{"compound": "AlGaMnO4", "space_group": "Cmcm", "method": "DFT (LDA)", "remark": "not the ground state", "largest spin moment on one atom [μB]": 4.452}
{"compound": "CuGdO2", "space_group": "P6_3/mmc", "method": "OFR2", "largest spin moment on one atom [μB]": 6.629}
{"compound": "Cr3KS5", "space_group": "C2/m", "method": "SCAN+rVV10", "remark": "not the ground state", "largest spin moment on one atom [μB]": 2.991}
{"compound": "NiCoFe2", "space_group": "R3m", "system": "(11-20) facet, d_slab = 7.4 Å", "method": "DFT-HSE06", "largest spin moment on one atom [μB]": 3.320}